We ran DFT-r2SCAN on interstitial O in CaF2 in Fm-3m and found that its minimum O–F interatomic distance in charge state +1 is 1.45 Å and its minimum O–F interatomic distance in charge state 0 is 2.35 Å.